Computed values

r²SCAN gives NaAg2InCl6 (R3) (-4.5% biaxial strain parallel to (0001)) a cell volume per atom of 23.5 Å³/atom.